Relaxed structures from a DFT study of the reaction Ga-O + NH3 → Ga-NH2 + H-O of one molecule with one Ga-O bond in amorphous Ga2O3

They can include metastable forms, forms that only their symmetry keeps from distorting, and reference structures, such as a clean host or a free molecule. Many lattices were held, and may come from another functional. Learned potentials proposed many of the starting structures, and made any amorphous part.

A cell of the film after the gas was taken out (42 Ga and 63 O atoms), relaxed in r2SCAN+rVV10:
105
Lattice="10.8116 -0.0692 -0.0352 -0.0692 10.5861 -0.1108 -0.0352 -0.1108 10.7491" pbc="T T T"
O 9.431 6.369 0.025
Ga 1.696 10.459 0.035
O 6.111 0.994 0.153
Ga 9.707 0.498 0.348
Ga 6.963 2.755 0.278
Ga 0.911 3.125 0.27
O 4.232 6.694 0.305
O 10.574 9.353 0.466
Ga 2.383 6.455 0.704
O 8.514 1.91 0.936
O 1.261 5.016 1.002
Ga 7.934 5.633 1.021
O 7.875 9.883 0.987
O 6.985 7.214 1.33
O 4.086 2.305 1.421
Ga 4.849 0.503 1.52
Ga 5.164 7.523 1.681
O 6.523 3.862 1.818
O 1.809 10.026 1.796
O 1.005 2.606 2.054
O 4.678 9.256 2.085
Ga 8.009 8.518 2.215
O 2.5 7.351 2.349
O 10.003 0.486 2.401
Ga 8.018 0.819 2.53
Ga 4.757 3.645 2.471
Ga 0.073 9.509 2.46
O 9.709 7.864 2.641
Ga 1.627 4.246 2.663
O 3.347 4.789 2.702
O 8.647 5.154 2.675
O 6.14 1.06 2.899
Ga 2.898 9.182 3.054
Ga 10.476 2.202 3.3
O 5.126 6.565 3.287
Ga 7.547 3.796 3.5
O 7.878 9.83 3.585
O 8.608 2.312 3.682
O 3.675 0.332 3.804
Ga 9.279 6.449 3.847
Ga 3.309 6.46 3.802
O 0.305 4.192 3.908
O 1.028 9.21 4.007
O 5.586 3.945 4.179
O 7.579 7.265 4.237
Ga 5.441 0.328 4.44
O 0.519 1.417 4.742
Ga 6.196 6.019 4.736
O 3.311 8.217 4.675
Ga 2.365 1.175 4.847
O 3.032 2.831 5.016
Ga 7.623 8.913 5.131
O 7.668 4.839 5.151
O 2.475 5.616 5.192
O 10.259 6.219 5.379
O 5.858 9.45 5.391
Ga 4.702 3.085 5.626
Ga 0.695 4.803 5.607
O 5.778 1.588 5.802
Ga 1.18 9.158 5.787
O 5.046 6.58 6.085
Ga 4.492 8.379 6.057
O 2.498 10.486 6.096
O 10.106 3.365 6.239
Ga 10.413 1.476 6.36
O 8.669 8.475 6.517
Ga 8.543 4.196 6.628
O 8.671 0.777 6.748
Ga 3.365 5.535 6.846
O 0.025 10.283 6.815
O 1.103 7.703 6.937
Ga 9.965 7.107 7.049
Ga 7 1.381 7.227
O 4.546 4.097 7.159
O 1.547 4.867 7.294
O 1.044 1.948 7.583
O 7.277 3.225 7.626
O 3.852 8.862 7.71
O 9.172 5.522 7.784
Ga 9.305 9.788 7.757
Ga 2.099 0.499 7.907
O 6.367 0.088 8.338
O 3.763 1.21 8.432
Ga 1.292 3.518 8.434
O 3.415 6.494 8.445
Ga 5.907 4.256 8.484
Ga 2.164 7.936 8.472
O 9.874 8.121 8.615
O 6.315 5.963 8.843
Ga 4.57 10.191 8.841
O 1.705 9.701 9.017
Ga 4.993 7.048 9.365
O 8.782 -0.066 9.468
Ga 9.322 4.899 9.508
O 10.637 3.645 9.554
O 5.563 8.792 9.834
O 2.407 3.185 9.903
O 5.449 3.167 9.881
Ga 7.005 10.065 10.014
O 1.412 7.258 10.117
Ga 3.919 2.119 10.165
Ga 10.426 7.695 10.287
O 7.86 4.236 10.418
O 0.52 1.176 10.558
O 3.62 0.167 10.718
